| Crystal | Theory | Remark | Si-F distance in the transition state (breaking bond) [Å] | Magnitude of the transition state's imaginary frequency (rigid slab) [cm-1] | Net Bader charge on the adsorbate in the transition state [e] | Zero-point correction to the forward barrier [eV] |
|---|---|---|---|---|---|---|
| the reaction SiFN(CH3)2* → SiN(CH3)2* + F* on Si/Ti-terminated Ti5Si3(0001) | rev-vdW-DF2 | the program warned about an electronic state; the barrier may be too low, as DFT didn't follow the whole path | 2.46 | 115 | -1.07 | -0.02 |